Simulation summary

Formula & Method & C-C distance in the transition state (breaking bond) [Å] & Magnitude of the transition state's imaginary frequency (rigid slab) [cm-1] & Net Bader charge on the adsorbate in the transition state [e] & Zero-point correction to the forward barrier [eV] \\
\hline
dissociation of adsorbed C$_2$H$_4$ into 2 adsorbed CH$_2$ on the Si-terminated tetragonal MoSi$_2$(112) surface & rev-vdW-DF2 & 2.18 & 99 & -1.50 & -0.09 \\
the reaction CH2CN* → CH2* + CN* on Ni/Si-terminated NiSi(111) & rev-vdW-DF2 & 2.08 & 288 & -2.56 & -0.08 \\